First-principles data

WO$_{2}$Cl$_{2}$ adsorbed on silanol-terminated α-cristobalite SiO$_{2}$(101), 4.9 single (non-geminal) silanols per nm², adsorbed without dissociation, 0.61/nm² by r2SCAN+rVV10 → deformation energy of the surface 0.26 eV, deformation energy of the adsorbate 0.26 eV, interaction energy of the deformed adsorbate and surface -1.41 eV, nonlocal dispersion term of the adsorption energy -0.30 eV, zero-point energy change on adsorption 0.02 eV, highest harmonic wavenumber of the adsorbate 1037 cm-1
atomic N adsorbed on β-Si3N4(0001) with 6.0 F and 6.0 NH per nm², surface coverage 0.67 /nm² by r2SCAN+rVV10 (remark: a bond of the surface opens) → deformation energy of the surface 4.15 eV, interaction energy of the deformed adsorbate and surface -5.46 eV, nonlocal dispersion term of the adsorption energy -0.11 eV, zero-point energy change on adsorption 0.12 eV, highest harmonic wavenumber of the adsorbate 1349 cm-1
ZrCl$_{4}$ on clean Co(0001), adsorbed without dissociation, 1.19/nm² by r2SCAN+rVV10 → deformation energy of the surface 0.34 eV, deformation energy of the adsorbate 2.80 eV, interaction energy of the deformed adsorbate and surface -5.63 eV, nonlocal dispersion term of the adsorption energy -0.82 eV, zero-point energy change on adsorption 0.01 eV, highest harmonic wavenumber of the adsorbate 317 cm-1
Cl$_{2}$/rutile SnO$_{2}$(110), hydroxylated (terminal OH: 4.7 nm⁻², bridging OH: 4.7 nm⁻²), adsorbed without dissociation, 0.78/nm² by r2SCAN+rVV10 → deformation energy of the surface 0.06 eV, deformation energy of the adsorbate 0.02 eV, interaction energy of the deformed adsorbate and surface -0.50 eV, nonlocal dispersion term of the adsorption energy -0.19 eV, zero-point energy change on adsorption 0.02 eV, highest harmonic wavenumber of the adsorbate 470 cm-1
SiCl4 adsorbed on hydroxylated α-Al2O3(0001), with 15.3 bridging OH per nm², coverage 0.73 per nm², intact by r2SCAN+rVV10 → deformation energy of the surface 0.00 eV, deformation energy of the adsorbate 0.01 eV, interaction energy of the deformed adsorbate and surface -0.46 eV, nonlocal dispersion term of the adsorption energy -0.30 eV, zero-point energy change on adsorption 0.01 eV, highest harmonic wavenumber of the adsorbate 615 cm-1
SiCl$_{4}$ adsorbed on freestanding graphene, adsorbed without dissociation, 0.77/nm² by r2SCAN+rVV10 → deformation energy of the surface 0.00 eV, deformation energy of the adsorbate 0.00 eV, interaction energy of the deformed adsorbate and surface -0.38 eV, nonlocal dispersion term of the adsorption energy -0.26 eV, zero-point energy change on adsorption 0.01 eV, highest harmonic wavenumber of the adsorbate 614 cm-1
atomic O adsorbed on a-HfO$_{2}$ with 6.7 OH nm⁻², surface coverage 0.84 /nm² by r2SCAN+rVV10 (remark: one small patch, and a learned potential made the glass; a bond of the surface opens) → deformation energy of the surface 1.60 eV, interaction energy of the deformed adsorbate and surface -4.24 eV, nonlocal dispersion term of the adsorption energy -0.11 eV, zero-point energy change on adsorption 0.09 eV, highest harmonic wavenumber of the adsorbate 905 cm-1
MeSO3H adsorbed on bare Ru(0001), coverage 0.99 per nm², intact by r2SCAN+rVV10 (remark: at best metastable, as a reacted form is lower in r2SCAN+rVV10) → deformation energy of the surface 0.07 eV, deformation energy of the adsorbate 0.22 eV, interaction energy of the deformed adsorbate and surface -1.43 eV, nonlocal dispersion term of the adsorption energy -0.44 eV
TaCl$_{5}$ adsorbed on silicon (100)-(2×1) with one NH$_{2}$ and one H on every dimer, the NH$_{2}$ groups lined up on the same side of the row, adsorbed without dissociation, 0.85/nm² by r2SCAN+rVV10 → deformation energy of the surface 0.39 eV, deformation energy of the adsorbate 0.48 eV, interaction energy of the deformed adsorbate and surface -2.49 eV, nonlocal dispersion term of the adsorption energy -0.45 eV, zero-point energy change on adsorption 0.02 eV, highest harmonic wavenumber of the adsorbate 388 cm-1
SiHCl$_{3}$ on clean Cu(111), adsorbed without dissociation, 1.14/nm² by r2SCAN+rVV10 (remark: at best metastable, as a reacted form is lower in r2SCAN+rVV10) → deformation energy of the surface 0.00 eV, deformation energy of the adsorbate 0.00 eV, interaction energy of the deformed adsorbate and surface -0.49 eV, nonlocal dispersion term of the adsorption energy -0.38 eV, zero-point energy change on adsorption 0.00 eV, highest harmonic wavenumber of the adsorbate 2296 cm-1
HF adsorbed on Ge(111), with one Cl on each top Ge atom, coverage 0.80 per nm², intact by r2SCAN+rVV10 → deformation energy of the surface 0.00 eV, deformation energy of the adsorbate 0.01 eV, interaction energy of the deformed adsorbate and surface -0.18 eV, nonlocal dispersion term of the adsorption energy -0.05 eV, zero-point energy change on adsorption 0.02 eV, highest harmonic wavenumber of the adsorbate 4001 cm-1
HCl adsorption on GaN(0001) covered by NH$_{2}$ on 0.75 and NH$_{3}$ on 0.25 of the top Ga atoms, adsorbed without dissociation, 0.95/nm² by r2SCAN+rVV10 (remark: the slab has an unscreened polarization field; at best metastable, as a reacted form is lower in r2SCAN+rVV10) → deformation energy of the surface 0.00 eV, deformation energy of the adsorbate 0.00 eV, interaction energy of the deformed adsorbate and surface -0.16 eV, nonlocal dispersion term of the adsorption energy -0.09 eV, zero-point energy change on adsorption 0.03 eV, highest harmonic wavenumber of the adsorbate 2933 cm-1
SiH$_{2}$Cl$_{2}$ on an initially clean (100) surface of MgO, adsorbed without dissociation, 0.71/nm² by r2SCAN+rVV10 (remark: a bond of the surface opens) → deformation energy of the surface 1.30 eV, deformation energy of the adsorbate 3.27 eV, interaction energy of the deformed adsorbate and surface -6.02 eV, nonlocal dispersion term of the adsorption energy -0.30 eV, zero-point energy change on adsorption 0.04 eV, highest harmonic wavenumber of the adsorbate 2231 cm-1
BuPO3H2 adsorbed on hydroxylated anatase TiO2(001), with 4.7 terminal OH per nm², coverage 0.78 per nm², intact by r2SCAN+rVV10 (remark: the real surface's reconstruction is left out) → deformation energy of the surface 1.51 eV, deformation energy of the adsorbate 0.79 eV, interaction energy of the deformed adsorbate and surface -4.07 eV, nonlocal dispersion term of the adsorption energy -0.48 eV
aniline adsorbed on hydroxylated wurtzite ZnO(10-10), with 3.0 terminal OH, 3.0 bridging OH and 3.0 H2O per nm², adsorbed without dissociation, 0.75/nm² by r2SCAN+rVV10 → deformation energy of the surface 0.49 eV, deformation energy of the adsorbate 0.02 eV, interaction energy of the deformed adsorbate and surface -1.37 eV, nonlocal dispersion term of the adsorption energy -0.35 eV
HF adsorbed on fluorinated rutile GeO2(110), with 5.6 terminal F and 5.6 bridging F per nm², coverage 0.93 per nm², intact by r2SCAN+rVV10 → deformation energy of the surface 0.02 eV, deformation energy of the adsorbate 0.00 eV, interaction energy of the deformed adsorbate and surface -0.37 eV, nonlocal dispersion term of the adsorption energy -0.08 eV, zero-point energy change on adsorption 0.06 eV, highest harmonic wavenumber of the adsorbate 3909 cm-1
TiI4 adsorbed on a bare CoSi2(111) slab with a Si-Co-Si surface trilayer, 0.91 intact molecules per nm² by r2SCAN+rVV10 (remark: partly dissociated, with a bond stretched by over 18%; at best metastable, as a reacted form is lower in r2SCAN+rVV10) → deformation energy of the surface 0.44 eV, deformation energy of the adsorbate 3.23 eV, interaction energy of the deformed adsorbate and surface -6.08 eV, nonlocal dispersion term of the adsorption energy -0.88 eV, zero-point energy change on adsorption 0.00 eV, highest harmonic wavenumber of the adsorbate 302 cm-1
adsorbed HI on the Si$_{0.5}$Ge$_{0.5}$(100)-2×1 surface with singly H-terminated dimers (one H per dimer atom), adsorbed without dissociation, 0.82/nm² by r2SCAN+rVV10 (remark: one random arrangement of the alloy) → deformation energy of the surface 0.01 eV, deformation energy of the adsorbate 0.00 eV, interaction energy of the deformed adsorbate and surface -0.20 eV, nonlocal dispersion term of the adsorption energy -0.15 eV, zero-point energy change on adsorption 0.02 eV, highest harmonic wavenumber of the adsorbate 2151 cm-1
W(CO)6 adsorbed on bare W(110), coverage 0.88 per nm², intact by r2SCAN+rVV10 (remark: partly dissociated, with a bond stretched by over 18%; at best metastable, as a reacted form is lower in r2SCAN+rVV10) → deformation energy of the surface 0.82 eV, deformation energy of the adsorbate 7.41 eV, interaction energy of the deformed adsorbate and surface -13.76 eV, nonlocal dispersion term of the adsorption energy -1.12 eV
atomic Cl adsorbed on a-InGaZnO$_{4}$ with 6.9 OH nm⁻², surface coverage 0.86 /nm² by r2SCAN+rVV10 (remark: one small patch, and a learned potential made the glass; the surface is metastable, as it has a lower form) → deformation energy of the surface 2.58 eV, interaction energy of the deformed adsorbate and surface -4.26 eV, nonlocal dispersion term of the adsorption energy -0.32 eV, zero-point energy change on adsorption 0.03 eV, highest harmonic wavenumber of the adsorbate 340 cm-1
SiMe3(OEt) adsorbed on bare α-MoO3(010), adsorbed without dissociation, 0.77/nm² by r2SCAN+rVV10 (remark: the gap nearly closes, so it's sensitive to the cell and method; at best metastable, as a reacted form is lower in r2SCAN+rVV10) → deformation energy of the surface 0.01 eV, deformation energy of the adsorbate 0.01 eV, interaction energy of the deformed adsorbate and surface -0.42 eV, nonlocal dispersion term of the adsorption energy -0.35 eV
AlCl3 on the hydroxylated (001) facet of monoclinic-phase ZrO2 bearing 7.5 bridging OH nm⁻², 0.93 intact molecules per nm² by r2SCAN+rVV10 → deformation energy of the surface 2.30 eV, deformation energy of the adsorbate 2.76 eV, interaction energy of the deformed adsorbate and surface -7.90 eV, nonlocal dispersion term of the adsorption energy -0.52 eV, zero-point energy change on adsorption 0.04 eV, highest harmonic wavenumber of the adsorbate 557 cm-1
iPrOH adsorbed on bare Rh(111), adsorbed without dissociation, 1.01/nm² by r2SCAN+rVV10 → deformation energy of the surface 0.03 eV, deformation energy of the adsorbate 0.04 eV, interaction energy of the deformed adsorbate and surface -1.09 eV, nonlocal dispersion term of the adsorption energy -0.39 eV
CHF$_{3}$ adsorption on AlN(0001) covered by NH$_{2}$ on 0.75 and NH$_{3}$ on 0.25 of the top Al atoms, adsorbed without dissociation, 1.00/nm² by r2SCAN+rVV10 (remark: the slab has an unscreened polarization field) → deformation energy of the surface 0.01 eV, deformation energy of the adsorbate 0.00 eV, interaction energy of the deformed adsorbate and surface -0.28 eV, nonlocal dispersion term of the adsorption energy -0.13 eV, zero-point energy change on adsorption 0.01 eV, highest harmonic wavenumber of the adsorbate 3073 cm-1